Computed values

[r2SCAN] L21 AlNbRu2, silver dopant on an aluminum site, 1 out of 8: substitution energy = 3.60 eV
[PBEsol] tetragonal strontium chromate(VI) (I41/a): lowest optical phonon at the zone centre (negative if imaginary) = 86.87 cm⁻¹
[r2SCAN] InGa3Se4, Si substituting for Ga (site 1 of 3) in a sheet, 5.56% Si: height between the outermost atoms = 5.054 Å, mean distance from the doped site to its 4 nearest neighbours = 2.417 Å, change in area per atom = 0.657 %
[PBEsol] CaIrGa6 (P4/mmm): density of states within about 0.4 eV of the Fermi level = 0.328 states/eV per atom